Calculated properties

In experiments on BaTi3O7 (phase not stated), the density is 4.7 g/cm³ (given as specific gravity). When triclinic barium trititanate [P1̄] is calculated with r2SCAN, the D_calc is 4.73 g cm⁻³ and the cohesion energy is 6.62 eV/atom.
We ran r2SCAN on PON [I212121] and found that its D_calc is 2.72 g cm⁻³, its energy relative to competing phases is -56 meV/atom and its cohesion energy is 4.96 eV/atom.
We ran r2SCAN on orthorhombic lithium bismuthate [Pccn] and found that its D_calc is 7.46 g cm⁻³, its energy relative to competing phases is -6 meV/atom and its cohesion energy is 3.82 eV/atom.
We ran r2SCAN+D4 on orthorhombic silver(I) tricyanomethanide [Ima2] and found that its D_calc is 2.73 g cm⁻³ and its energy relative to competing phases is 514 meV/atom.
In the lab, WB2 (hexagonal) shows a density of 12.75 g/cm³. When rhombohedral tungsten diboride [R3̄m] is calculated with r2SCAN, the D_calc is 12.47 g cm⁻³, the cohesion energy is 7.11 eV/atom and the electronic density of states at the Fermi level N(EF) is 0.308 per eV per atom.
We ran r2SCAN on cubic Ti₄NiS₈ [F4̄3m] and found that its D_calc is 3.52 g cm⁻³, its energy relative to competing phases is 13 meV/atom, its cohesion energy is 5.02 eV/atom and its electronic density of states at the Fermi level N(EF) is 0.19 per eV per atom.
When triclinic HfAlYCaO₆ [P1̄] is calculated with r2SCAN, the D_calc is 6.26 g cm⁻³, the energy relative to competing phases is 40 meV/atom and the cohesion energy is 6.93 eV/atom.
When monoclinic YCI [C2/m] is calculated with rev-vdW-DF2, the D_calc is 5.18 g cm⁻³, the energy relative to competing phases is -34 meV/atom and the electronic density of states at the Fermi level N(EF) is 0.30 per eV per atom.
We ran r2SCAN+rVV10 on cubic Nb₃Sb₂Te₅ [I4̄3m] and found that its D_calc is 8.03 g cm⁻³, its energy relative to competing phases is -21 meV/atom and its cohesion energy is 4.30 eV/atom.
When Ti3S [Cmcm] is calculated with r2SCAN, the D_calc is 4.86 g cm⁻³, the energy relative to competing phases is -13 meV/atom, the cohesion energy is 5.17 eV/atom and the electronic density of states at the Fermi level N(EF) is 0.64 per eV per atom.
We ran r2SCAN+rVV10 on monoclinic Ba₆K₂Ge₄Te₅ [C2] and found that its D_calc is 4.69 g cm⁻³, its energy relative to competing phases is 165 meV/atom and its cohesion energy is 3.86 eV/atom.
We ran r2SCAN on trigonal YGe₄ [P3̄m1] and found that its D_calc is 5.56 g cm⁻³, its energy relative to competing phases is 146 meV/atom, its cohesion energy is 4.19 eV/atom and its electronic density of states at the Fermi level N(EF) is 0.33 per eV per atom.
We ran r2SCAN on rhombohedral AlRh₄Sc₃ [R3̄m] and found that its D_calc is 7.60 g cm⁻³, its energy relative to competing phases is 21 meV/atom, its cohesion energy is 5.77 eV/atom and its electronic density of states at the Fermi level N(EF) is 0.18 per eV per atom.
When monoclinic Sc₆N₅ [C2/m] is calculated with r2SCAN, the D_calc is 4.09 g cm⁻³, the energy relative to competing phases is -18 meV/atom, the cohesion energy is 6.38 eV/atom and the electronic density of states at the Fermi level N(EF) is 0.20 per eV per atom.
We ran r2SCAN+rVV10 on Ag7ZnMnIn7Te12Se4 [P1] and found that its D_calc is 5.83 g cm⁻³, its energy relative to competing phases is 31 meV/atom and its cohesion energy is 3.10 eV/atom.
We ran r2SCAN on Ta3HgC2S2 [R-3m] and found that its D_calc is 10.62 g cm⁻³, its energy relative to competing phases is 58 meV/atom, its cohesion energy is 6.47 eV/atom and its electronic density of states at the Fermi level N(EF) is 0.45 per eV per atom.
We ran r2SCAN on monoclinic Ni₁₆Ge₁₅Sb [Pm] and found that its D_calc is 8.23 g cm⁻³, its energy relative to competing phases is 18 meV/atom, its cohesion energy is 4.47 eV/atom and its electronic density of states at the Fermi level N(EF) is 0.34 per eV per atom.
We ran r2SCAN+rVV10 on monoclinic HfAgCsTe₃ [P2₁/m] and found that its D_calc is 6.58 g cm⁻³, its energy relative to competing phases is -3 meV/atom and its cohesion energy is 3.95 eV/atom.
We ran r2SCAN+rVV10 on AgVP2Se6 [P1] and found that its D_calc is 4.91 g cm⁻³, its energy relative to competing phases is -24 meV/atom and its cohesion energy is 3.51 eV/atom.
We ran B3LYP on orthorhombic Al₁₈Au₁₇BiS₃₆ [Amm2] and found that its D_calc is 5.85 g cm⁻³ and its energy relative to competing phases is 67 meV/atom.
We ran r2SCAN+rVV10 on tetragonal GaCd₂CuTe₄ [I4̄2m] and found that its D_calc is 5.88 g cm⁻³, its energy relative to competing phases is 24 meV/atom and its cohesion energy is 2.86 eV/atom.
We ran r2SCAN+rVV10 on trigonal Ga₃₈As₃₃ [P31m] and found that its D_calc is 5.34 g cm⁻³, its energy relative to competing phases is 66 meV/atom, its cohesion energy is 3.39 eV/atom and its electronic density of states at the Fermi level N(EF) is 0.12 per eV per atom.
In the lab, As2S3 (phase not stated) shows a density of 3.4 g/cm³ (298 K) and a cohesive energy of 3.32 eV per atom (heats of formation). When hexagonal arsenious sulfide [P6₃cm] is calculated with r2SCAN+rVV10, the D_calc is 3.19 g cm⁻³, the energy relative to competing phases is 26 meV/atom and the cohesion energy is 3.22 eV/atom.
When PbBe2Si2O7 [Pmn21] is calculated with r2SCAN, the D_calc is 5.00 g cm⁻³, the energy relative to competing phases is -2 meV/atom and the cohesion energy is 6.05 eV/atom.